According to r2SCAN, a freestanding 1.12-nm-thick (101)-oriented thin film of CuAl₂ (copper dialuminide) (I4/mcm) (18 atomic layers, both faces Al-terminated and cut 0.34 Å above the next Cu layer, with 4.3 N atoms/nm² adsorbed in an ordered layer on the top face) (remark: partly reconstructed from the ideal cut) has a perpendicular offset Δz of N above the highest-lying atom of the film of -0.26 angstrom and a minimum distance between adsorbed N and its nearest Al neighbor of 1.81 angstrom.

At the LDA + Kubo-Greenwood on PBEsol geometries level, As randomly substituted for Mo in Mo (molybdenum) (Im3̄m) (3.0 per 100 lattice sites, atoms at rest, averaged over directions) shows a ρ0 of 23.3 μΩ-cm and a residual electrical resistivity normalized by defect concentration of 7.8 μΩ cm per % of sites.

According to PBEsol, an individual iridium atom adsorbed on the (111) surface of platinum under an equibiaxial compressive strain of 3% (remark: not checked against measurements) has an Ea for hopping along the fast-diffusion direction of 0.219 eV.

According to PBEsol on HSE06 geometries, a substitutional yttrium impurity at the hafnium site in HfZrO₄ (HZO) (Pc) (polar orthorhombic phase, Hf and Zr in alternate (001) planes, charge +1, spin 1, about C1 symmetry, nucleus: Zr with 7 O at 2.06 to 2.24 Å, 4.21 Å from the atom with the most spin) (remark: a lower, rearranged state exists; the defect's images may have set the spin's place) has a quadrupole interaction constant eQV_zz/h for zirconium-91 of 31.9 MHz and a ∫(ρ↑ − ρ↓) dV over the atom's Voronoi cell of -0.014 electrons.

According to HSE06-D3(BJ)//r2SCAN+rVV10, the etch step (*Si)2(*SiH)SiF + HF(g) + H2O(g) → (*Si)2SiF2 + *SiH2 + H2O(g) (HF breaking the Si-Si dimer bond, with H2O as the proton's relay; doped with P; P in place of a subsurface Si, two bonds from the site) on (100) silicon with a 2×1 dimer reconstruction and every dimer atom singly H-terminated (1.18 nm² cell) (remark: r2SCAN+rVV10 missed its lab check on barriers; a higher saddle may lie on the way; a state is metallic, and so sensitive to the k-mesh; for very heavy doping, and the dopant's effect is uncertain by about 0.1 eV; its electronic state is in doubt; the saddle covers only part of the step) has an E_act (adsorbed reactants → TS) of 1.21 eV.

According to r2SCAN ΔSCF on r2SCAN+rVV10 geometries, an N atom (bonded to H and 2 C, and to Al of the surface; donating 2 H bonds to F) of intact adsorbed HNMe2 on AlN(0001) slab with three F adatoms per four first-layer Al atoms (coverage 1.00 per nm²) (remark: its lab check passed, but had no case like this; the slab has an unscreened polarization field; the slab's own field lowers the top's lines by roughly 0.55 eV against the substrate's; a bond of the surface opens) has a binding energy Eb of the nitrogen 1s level with respect to the vacuum level of the surface without adsorbates (calibrated to one measured line) of 406.17 eV, a N 1s core-level shift with respect to the substrate line of 2.84 eV and a N 1s initial-state shift vs. the substrate line of 1.84 eV.

At the HSE06 on r2SCAN geometries level, Fe on Si's site at the C core of the basal 30° Shockley partial in SiC (P63mc) (4H polytype, Burgers vector 1/3⟨1-100⟩, line along ⟨11-20⟩, glide plane (0001), core structure: glide set, with its core atoms paired along the line, one defect per 12.3 Å of line) (remark: the same calculation in r2SCAN missed its lab check in Si) shows an Eb to the dislocation (q = -1, Eb > 0 attractive) of 0.81 eV and an Eb to the dislocation (q = 0, Eb > 0 attractive) of 1.37 eV.

According to r2SCAN with half a core hole, an O atom (neighbours Ga at 1.84 Å (which has 4 O), Ga at 1.86 Å (4 O), In at 2.15 Å (5 O)) in amorphous InGaO_x (In/Ga = 1/5) (defect-free, quenched sample 6, 1 eV broadening, energy scale calibrated to ZnO's measured peak) (remark: such values missed their lab check; a learned potential made the glass) has an O K-edge absorption onset at a cross section of 0.25 Mb of 532.78 eV, a centre of gravity of the oxygen K-edge X-ray absorption spectrum over 528–548 eV of 538.94 eV, a position of the 1st of 2 absorption peaks at the O K edge of 536.1 eV and an O K-edge photoabsorption peak location (no. 2 of 2) of 537.9 eV.

At the ωB97M-V/SMD//B3LYP-D4 with no outer waters level, the [VO(NH₂OH)(H₂O)₄]2+ cation in aqueous media (distorted octahedral, doublet, ligand bound by 1 O on N, protonated at amine N; ligand, in any protonation state: hydroxylamine) shows a Wiberg bond order from V to the ligand's O on N of 0.55, a V–oxo Wiberg bond index of 2.12, a lowest V–O(H2O) WBI of 0.17 and a max. WBI(V–OH2) of 0.34.

At the PBE0-D3(BJ)/SMD//B3LYP-D4 level, the aqueous cleavage of the In-O bond of In(OH)2(H2O)-OGa(OH)2(H2O) (a cluster model of an oxide of In, Ga, Zn or Sn, such as IGZO or ITO) by F⁻ (3 further explicit waters, etchant at 1 mol/L, a path on which the metal first binds the new group) (remark: this method missed its lab check; includes the metal's uptake of water; the metal may hold too few waters; forms with a further bridge, which can be much lower, were left out) shows an activation free energy from the separated reactants to the first transition state (In–F bond formation) at 25 °C of -1.8 kJ mol⁻¹ and a Gibbs energy ΔG of the post-reactive complex relative to the reactants at infinite separation (25 °C) of -18.2 kJ mol⁻¹.

At the r2SCAN ΔSCF on r2SCAN+rVV10 geometries level, a Cl atom (in Cl3Ti; bonded to Ti, and to Pd of the surface; one of 3 alike) of the adsorbed product of the step TiCl4 → TiCl3* + Cl* on pristine palladium (111) substrate (coverage 0.95 per nm²) (remark: not checked against measurements; the product may have lower forms) shows a ΔBE(Cl 2p3/2) vs. Cl bonded to Ti in TiCl₄(g) (adsorbate-free surface work function Φ added) of -2.61 eV, a Cl 2p3/2 BE shift, initial-state part (adsorbate-free surface WF added, reference: Cl bonded to Ti in gas-phase TiCl₄) of -0.07 eV and an electronic relaxation part of the work-function-corrected chlorine 2p3/2 XPS shift vs. Cl attached to Ti in TiCl₄ vapour (Φ of the adsorbate-free surface added) of -2.54 eV.

According to LAK with a full core hole on r2SCAN geometries, an O atom (neighbours Ga at 1.82 Å (which has 4 O), Zn at 1.95 Å (4 O), Zn at 2.01 Å (4 O)) in amorphous GaZnO_x (Ga/Zn = 5/1) (defect-free, quenched sample 1, 1 eV broadening, energy scale calibrated to ZnO's measured peak) (remark: not checked against measurements; a learned potential made the glass) has a σ_peak (O K-edge absorption, 1st of 2 peaks) of 1.04 Mb and a σ_abs at O K-edge peak 2 of 2 of 0.65 Mb.

According to HISS, an O vacancy near the interface of GeO2 on Ge(001) (model 2) (1.5 Å into the Ge from interface 1, total charge 0, reaction: Ge-Ge + H2O → Ge-OH + H-Ge) (remark: one path at one site in one model; not checked against measurements) has an energy of the initial state with respect to the neutral site plus free H₂O of -0.29 eV and an apparent activation energy relative to the separated neutral site and gas-phase H₂O of 2.02 eV.

At the r2SCAN level, a pair of substitutional Ta and P atoms on the Cu sublattice of Cu (copper) (Fm3̄m) (108-site supercell, 4.46 Å apart, on lattice sites 4.37 Å apart, sharing 2 host neighbours) shows a nearest P–Cu separation of 2.49 angstrom and an off-center displacement of P of 0.06 angstrom.

According to harmonic transition-state theory on r2SCAN+rVV10//rev-vdW-DF2, the reaction Ti(N(CH3)2)2(NH)Cl2* + H* → Ti(N(CH3)2)2(NH)Cl* + HCl* on N/Ti-terminated TiN(100) (remark: the same calculation in rev-vdW-DF2 missed its lab check on barriers; the path's real top is probably higher; only an estimate, as no saddle converged; a reactant or product has no intact minimum) has a log10(kf/s⁻¹) at 200 °C, per site at unit coverages of -12.3, a log10(kf/s⁻¹) at 300 °C, per site at unit coverages of -7.7 and a log10(kf/s⁻¹) at 400 °C, per site at unit coverages of -4.5.

At the PBEsol level, migration of the magnesium interstitial in α-quartz germania (path: the lowest for long-range travel along one line, charge +2) (remark: a rival form or path lies close; not checked against measurements) shows a ΔP_min, lowest principal value of the transition-state elastic dipole tensor less the orientational average of the ground-state one (P > 0 for expansion) of -3.1 eV, a second-largest eigenvalue of the migration dipole tensor P_sad − ⟨Pgs⟩, ground state averaged over its orientations, positive sign for dilation of -1.8 eV and a maximum eigenvalue of the elastic dipole difference P_saddle − ⟨Pgs⟩, with ⟨ ⟩ the average over orientations (positive = expansive) of 4.6 eV.